When orthorhombic AgNa2Cl3 [Immm] is calculated with DFT-PBEsol (remark: without LO-TO splitting), the top optical phonon is 196 cm-1.
When orthorhombic GaMnZr2Hf3Sb2 [Amm2] is calculated with PET-OMat-S (machine-learned potential), the elastic Debye temperature is 262.3 K.
When neutral Si_Mg in tetragonal AlPt4Mg2Si3 [P-4m2] (supercell of 40 atoms) is calculated with SCAN+rVV10, the density of states within about 0.4 eV of the Fermi level is 0.374 states/eV per atom.
We ran DFT (r2SCAN) on a (1 1 0) slab of cubic Mo2WNb [F-43m] (9.0 Å slab) and found that its work function is 4.59 eV.